| Crystal | Space group | System | Functional | Result | measured |
|---|---|---|---|---|---|
| AgMg2AlS4 | Pmn21 | - | DFT-r2SCAN | volumetric mass density 2.94 g/cm^3; formation energy with respect to competing phases 5 meV atom⁻¹; cohesive energy Ec 4.00 eV per atom | - |
| GeSi2O6 | C2 | - | DFT-PBE | volumetric mass density 3.04 g/cm^3; formation energy with respect to competing phases 20 meV atom⁻¹; cohesive energy Ec 5.88 eV per atom | - |
| AgAuBr4 | P2/c | - | rev-vdW-DF2 | volumetric mass density 5.93 g/cm^3; formation energy with respect to competing phases 21 meV atom⁻¹ | - |
| wulfenite (PbMoO4) | I41/a | - | DFT-r2SCAN | volumetric mass density 6.79 g/cm^3; formation energy with respect to competing phases -87 meV atom⁻¹; cohesive energy Ec 5.28 eV per atom | density 6.95 g/cm³ (tetragonal 4/m, single crystal) |
| V2O5 | Fdd2 | - | DFT-r2SCAN | volumetric mass density 2.28 g/cm^3; cohesive energy Ec 5.79 eV per atom | V2O5 (Pmmn): density 3.357 g/cm³, cohesive energy 5.6292 eV per atom (0 K) |
| MnMo2O4 | P2 | - | DFT-r2SCAN | volumetric mass density 6.49 g/cm^3; formation energy with respect to competing phases 120 meV atom⁻¹; cohesive energy Ec 5.52 eV per atom | - |
| MgBeGe | P4/nmm | - | DFT-r2SCAN | volumetric mass density 3.80 g/cm^3; cohesive energy Ec 3.19 eV per atom; density of states at the Fermi level 0.161 per eV per atom | - |
| RbCuMoS4 | I-4 | - | r2SCAN+rVV10 | volumetric mass density 3.60 g/cm^3; formation energy with respect to competing phases 13 meV atom⁻¹; cohesive energy Ec 4.18 eV per atom | - |
| RbGeIO6 | P312 | - | r2SCAN+rVV10 | volumetric mass density 4.56 g/cm^3; formation energy with respect to competing phases 28 meV atom⁻¹; cohesive energy Ec 3.81 eV per atom | - |
| ScPb2 | Cmcm | - | DFT-r2SCAN | volumetric mass density 9.75 g/cm^3; formation energy with respect to competing phases 38 meV atom⁻¹; cohesive energy Ec 3.53 eV per atom; density of states at the Fermi level 0.54 per eV per atom | - |
| ScCrN2 | R-3m | - | DFT-r2SCAN | volumetric mass density 5.20 g/cm^3; formation energy with respect to competing phases -22 meV atom⁻¹; cohesive energy Ec 5.82 eV per atom | - |
| Cs3Co2W2Cl13 | Cm | - | r2SCAN+U+rVV10 | volumetric mass density 4.13 g/cm^3; formation energy with respect to competing phases 32 meV atom⁻¹ | - |
| InOBr | Pmmn | - | r2SCAN+rVV10 | volumetric mass density 5.49 g/cm^3; formation energy with respect to competing phases -2 meV atom⁻¹; cohesive energy Ec 3.84 eV per atom | - |
| NaFeO2 | Pna21 | - | r2SCAN+U+rVV10 | volumetric mass density 3.43 g/cm^3; formation energy with respect to competing phases 26 meV atom⁻¹ | density 3.36 g/cm³ (β, orthorhombic, calculated from X-ray cell) |
| RbMn2CuSb2 | P4/nmm | - | DFT-r2SCAN | volumetric mass density 5.41 g/cm^3; formation energy with respect to competing phases 91 meV atom⁻¹; cohesive energy Ec 2.95 eV per atom | - |
| ScHfAl | P63/mmc | - | DFT-PBE | volumetric mass density 6.77 g/cm^3; formation energy with respect to competing phases 49 meV atom⁻¹; cohesive energy Ec 4.93 eV per atom; density of states at the Fermi level 1.25 per eV per atom | - |
| LiMn2N2 | I4/mmm | - | DFT-r2SCAN | volumetric mass density 4.59 g/cm^3; formation energy with respect to competing phases 34 meV atom⁻¹; cohesive energy Ec 4.10 eV per atom; density of states at the Fermi level 0.22 per eV per atom | - |
| CeFe4As12 | Im-3 | no spin | DFT-r2SCAN | volumetric mass density 7.44 g/cm^3; cohesive energy Ec 3.69 eV per atom | - |
| MgTi2B2O | Cmmm | - | DFT-PBE | volumetric mass density 4.06 g/cm^3; formation energy with respect to competing phases 204 meV atom⁻¹; cohesive energy Ec 5.87 eV per atom; density of states at the Fermi level 0.48 per eV per atom | - |
| TlGaTe2 | I4/mcm | - | r2SCAN+rVV10 | volumetric mass density 7.14 g/cm^3; formation energy with respect to competing phases -74 meV atom⁻¹; cohesive energy Ec 3.02 eV per atom | - |
| inverse perovskite LiSrH3 | Pm-3m | - | DFT-r2SCAN | volumetric mass density 2.96 g/cm^3; formation energy with respect to competing phases -23 meV atom⁻¹; cohesive energy Ec 2.68 eV per atom | density 2.877 g/cm³ (perovskite, X-ray powder diffraction) |
| BaSr2IrO5 | Immm | - | DFT-r2SCAN | volumetric mass density 7.10 g/cm^3; formation energy with respect to competing phases 4 meV atom⁻¹; cohesive energy Ec 5.37 eV per atom; density of states at the Fermi level 0.21 per eV per atom | - |
| elpasolite Cs2NaLaCl6 | Fm-3m | - | DFT-r2SCAN | volumetric mass density 3.19 g/cm^3; formation energy with respect to competing phases 11 meV atom⁻¹; cohesive energy Ec 3.89 eV per atom | Cs2NaLaCl6 (elpasolite, Fm-3m): density 3.26 g/cm³ (single crystal, Ce-doped) |
| YbPO4 | Cmcm | - | DFT-r2SCAN | volumetric mass density 5.70 g/cm^3; formation energy with respect to competing phases 83 meV atom⁻¹; cohesive energy Ec 5.79 eV per atom | - |
| Li2ZnAl2S5 | C2 | - | DFT-r2SCAN | volumetric mass density 2.48 g/cm^3; formation energy with respect to competing phases 26 meV atom⁻¹; cohesive energy Ec 4.01 eV per atom | - |
| Cu2HgHfTe4 | P-42m | - | r2SCAN+rVV10 | volumetric mass density 7.31 g/cm^3; cohesive energy Ec 3.64 eV per atom | - |
| KMgSb | P4/nmm | - | r2SCAN+rVV10 | volumetric mass density 3.27 g/cm^3; formation energy with respect to competing phases -128 meV atom⁻¹; cohesive energy Ec 2.59 eV per atom | - |
| ordered K0.5Li1.5S | Pmn21 | - | r2SCAN+rVV10 | volumetric mass density 1.94 g/cm^3; formation energy with respect to competing phases 110 meV atom⁻¹; cohesive energy Ec 3.36 eV per atom | - |
| MnPd2F6 | P21/c | - | r2SCAN+U | volumetric mass density 5.13 g/cm^3; formation energy with respect to competing phases 13 meV atom⁻¹ | - |
| Rb2NaCrF5 | P4/mmm | - | r2SCAN+U | volumetric mass density 3.66 g/cm^3; formation energy with respect to competing phases 101 meV atom⁻¹ | - |
| NaGeIrO4 | P4122 | - | DFT-r2SCAN | volumetric mass density 7.27 g/cm^3; formation energy with respect to competing phases 55 meV atom⁻¹; cohesive energy Ec 4.83 eV per atom | - |
| Tl2HgCd2Te4 | C2/c | - | r2SCAN+rVV10 | volumetric mass density 7.66 g/cm^3; cohesive energy Ec 2.38 eV per atom | - |